First-principles data

r²SCAN run on ZrCu6Si2 (space group P-3m1) finished: ⟨γ⟩_Wulff = 1.655 J m⁻², area fraction of the dominant facet family in the Wulff shape = 43 %, flatness of the Wulff polyhedron = 1.1, elongation of the equilibrium crystal habit = 1, sphericity Ψ of the equilibrium particle shape = 0.95, formation energy at a particle size of 5 nm = -0.091 eV/atom
HSE run on HfZrSeS₅ (space group Pm, #6) finished: calculated E_g (direct) = 1.84 eV, calculated electronic band gap E_g with SOC included = 1.62 eV
r²SCAN run on La₂Rh₆P (space group Fm-3m, #225) (remark: the magnetic order is undecided) finished: magnetic moment per atom = 0.09 μ_B/atom
HSE run on ZrP₂O₇ (space group Pnnm, #58) finished: E_form = -2.79 eV/atom
r²SCAN run on Ti₃Re₂Pt(110) (space group P4/mmm, #123), slab: large finished: hydrogen adsorption energy calculated with the r²SCAN functional = -1.282 eV
r2SCAN+U run on Co₁₅Sn(CO₃)₁₆ (space group R-3, #148) finished: site magnetic moment (max.) = 2.66 μ_B, saturation magnetization = 0.05 T, energy gain of the FM state over the most stable alternative spin configuration = -6 meV per magnetic atom
r²SCAN run on Zr₅Co₄Ni (space group Cmcm, #63) finished: mass density = 7.60 g/cm^3, formation energy ΔE_cp relative to the most competing phases = 87 meV per atom, crystal binding energy relative to isolated atoms = 5.46 eV/atom, N(E_F) = 0.73 per eV per atom
HSEsol run on Na₂UTiO₆ (space group R3, #146) finished: volume per atom = 13.1 Å^3/atom
r²SCAN run on Sr₂InRuO₆ (space group C2/m, #12) finished: shear modulus = 57 GPa, tensile modulus = 154 GPa
r2SCAN+rVV10 run on LiTeBr₄(101) (space group P-1, #2) finished: surface energy = 0.15 J m⁻²
HSE run on La₃₆Mo₅SeO₇₂ (space group P-1, #2) finished: calculated band gap E_g = 3.71 eV
derived from HSE06, and from the study of self-trapping (r2SCAN, with the carrier's self-interaction removed), with any spin-orbit correction run on ZnInAlO₄ (space group Cmcm, #63) finished: calculated band gap (including any spin-orbit correction) minus the self-trapped hole level depth = 1.58 eV
r2SCAN+rVV10 with the RPA's correction run on Ag₂CdSiSe₄ (space group I-42m, #121), neutral cadmium vacancy finished: Cd vacancy formation energy with RPA correction = 2.67 eV
r²SCAN run on ordered In₀.₁₂₅Ga₀.₈₇₅Sb (space group F-43m, #216) finished: shear modulus = 32 GPa, tensile modulus = 80 GPa
r2SCAN+rVV10 run on CaCdSi2P4 (space group C2) finished: volume per atom = 21.2 Å^3/atom
r²SCAN run on Ra8HfZr7O24 (space group I4/mmm) finished: mass density = 8.18 g/cm^3, formation energy ΔE_cp relative to the most competing phases = 0 meV per atom, crystal binding energy relative to isolated atoms = 6.68 eV/atom
Boltzmann equation in r2SCAN run on ullmannite-type BiIrSe, temperature: 300 finished: average lattice thermal conductivity at 300 K from the Boltzmann transport equation with r2SCAN = 11.82 W m-1 K-1, lowest principal lattice thermal conductivity at 300 K from the phonon Boltzmann equation with r2SCAN force constants = 11.82 W m-1 K-1, highest-to-lowest directional ratio of lattice thermal conductivity κ_l at 300 K obtained by solving the BTE with r2SCAN force constants = 1.00, average phonon linewidth-to-frequency ratio at 300 K from the Boltzmann transport equation with r2SCAN = 0.30 %, fractional contribution of intermode tunnelling to κ_ph at T = 300 K from the phonon Boltzmann equation in r2SCAN = 1.00 %
r2SCAN+rVV10 run on RbPdCd₃(10-14) (space group R-3m, #166) finished: WF = 3.11 eV
r2SCAN+rVV10 run on Y₇In₃N₂ (space group I4/mmm, #139) finished: volume per atom = 23.9 Å^3/atom
r2SCAN+rVV10 run on rock-salt YS (space group Fm-3m, #225) finished: mass density = 4.80 g/cm^3, formation energy ΔE_cp relative to the most competing phases = -33 meV per atom, crystal binding energy relative to isolated atoms = 6.01 eV/atom, N(E_F) = 0.44 per eV per atom [experiment: density 4.92 g/cm³ (cubic)]
r2SCAN+U run on Ca₂Ni₃O₈ (space group C2/m, #12) finished: shear modulus = 61 GPa, tensile modulus = 161 GPa
r²SCAN run on SnTaNbO₆ (space group Cm, #8) finished: E_form = -2.58 eV/atom
r²SCAN run on Ac₂BiTe (space group Pmmn, #59) finished: magnetic moment per atom = 0.00 μ_B/atom
r2SCAN, against HSE06's band edges run on MgBeSn2P4 (space group I-4), Bi on Sn's site finished: donor CTL below the CB minimum = 1.21 eV, acceptor level position above E_v = 1.23 eV, deepest defect energy level (above the VBM or below the CBM, whichever is closer) = 0.67 eV, defect emission peak energy = 1.02 eV, defect capture barrier E_b (classical) = 1.35 eV